Computed values

compound; space group; case; functional; theoretical electronic band gap [eV]
orthorhombic TiNb5Ga2C2; Amm2, no. 38; -; PBEsol+DMFT; 0.00
triclinic HgGaBr4; P-1, no. 2; biaxial ε_∥ = +4.5%, (001) plane; rev-vdW-DF2; 2.18
triclinic C4N5Te3; P-1, no. 2; -; LDA; 0.00
monoclinic Ca4SbBr5; C2/m, no. 12; ε_[010] = +1.5%, uniaxial; HISS; 2.53
SiI3; R-3; -; GW (G0W0@r²SCAN); 5.14
TiAlCu3; R3m; R3m order with 50% unlike pairs; BEEF-vdW; 0.00
TaZrW2C4; P2/m; -; HSE06; 0.00
NbAl2; P6422; on the lattice of WAl2; HSE06; 0.00
rhombohedral ordered In0.375Ga0.625As; R3m, no. 160; R3m configuration, 12% heteroatomic pairs; HSE06; 0.58
monoclinic KIn2GaI4; P2/m, no. 10; -; LDA; 1.41
orthorhombic Fe4PtPdNi2; Cmmm, no. 65; -; HSE06; 0.00
C6H9N3S2; P21; -1.2% biaxial strain in the (001) plane; rVV10; 1.66